DFT results

* Ag6SbAsO8 (P23): MACE-MPA-0 (machine-learned potential) (remark: doubtful: the cell and its end members may not have kept one structure) mixing enthalpy with respect to P-43n Ag3AsO4 and P-43n Ag3SbO4 5.213 meV/atom